* aminated monoclinic HfO2(001), with 3.8 bridging NH2 and 3.8 bridging OH per nm², band of the rock of NH2 bonded to two Hf (2 modes per cell) at the reacting site before the step N-H* + MoO2Cl2 → N-MoO2Cl* + HCl, 1.1 nm² cell: r²SCAN+rVV10 (remark: not checked against measurements) infrared intensity (per cell, field normal to the surface) 1.9 km/mol
* A-lanthanum(III) oxide, Hf dopant on a La site complexed with a Hf dopant on a La site (Hf_La–Hf_La), ground-state configuration in each charge state: DD-r²SCAN (remark: its two charges lie on unlike sites or axes; not checked against measurements) transition level above valence band (+2/0) 5.14 eV
* reaction Al(CH3CH(CH2)CH3)3F* + ZrF3* → Al(CH3CH(CH2)CH3)2F* + Zr(CH3CH(CH2)CH3)F3* on Al-terminated D023-ZrAl3(110): rev-vdW-DF2 (remark: this method missed its lab check; the barrier may be too low, as DFT didn't follow the whole path) activation barrier from the separately adsorbed reactants 0.31 eV
* gas-phase dissociation In(OH)(Me-amd)2⁺ → In(OH)(Me-amd) + Me-amd⁺ (rearranged), Me-amd: N,N'-dimethylacetamidinato: ωB97M-V//ωB97X-D3(BJ) (remark: not checked against measurements) dissociation energy at 0 K 4.47 eV
* O interstitial defect in the vicinity of the orthorhombic HfO2(100)/a-SiO2 interface, 0.1 Å into the orthorhombic HfO2 from interface 1, bonded to 1 Hf + 1 O at charge +1, bonded to 1 Hf + 1 Si at charge -2: HSE06 (remark: one site in one model) net spin moment (charge state -1) 1 μB, length of the O atom's shortest bond, to Si (charge state -1) 1.777 Å, intrinsic atomic orbital (IAO) charge of the O atom (charge state -1) -0.51 e, largest Hirshfeld spin of one atom, on O (charge state -1) 0.79 μB
* a layer of atomic N on the Si/Ti-terminated Ti5Si3(0001) surface, 4.2 N atoms/nm²: BEEF-vdW on rescaled rev-vdW-DF2 geometries (remark: the same calculation in rev-vdW-DF2 missed its lab check on pure metals; metastable, as a structure with one of the layer's atoms under the surface lies lower) mean adsorption energy per N atom (N taken from gaseous NH3 minus 3/2 H2, negative if exothermic) -0.72 eV
* Ge(100)-2×1 with both atoms of every dimer capped by a single H, reaction Ge-H* + WF6 → Ge-F* + WHF5 (ligand's swap with surface hydrogen), 1.28 nm² simulation cell: rev-vdW-DF2//r²SCAN+rVV10 (remark: not checked against measurements; a higher saddle may lie on the way) activation barrier (from the adsorbed state) 0.97 eV, transition-state energy (relative to the separated reactants) 0.67 eV, reverse barrier (from the adsorbed products) 0.13 eV, overall barrier (largest rise from any state to a later one, desorption included) 1.51 eV
* gallium zinc oxide (amorphous, 1 Ga per 5 Zn), Zn atom (bonded to 3 O; to 4 O without the defect; 2.26 Å from the defect) at interstitial H (charge -1; as a hydroxyl; nearest metals Zn at 2.3 Å, Zn at 2.4 Å, Zn at 2.6 Å, Ga at 2.6 Å and Zn at 2.6 Å): LAK on r²SCAN geometries (remark: such values missed their lab check; a learned potential made the glass; metals trap two of the electrons, and in HSE06 such forms are almost never as stable as charge +1; includes a lasting rearrangement of the glass) quadrupole coupling C_Q of ⁶⁷Zn 18.2 MHz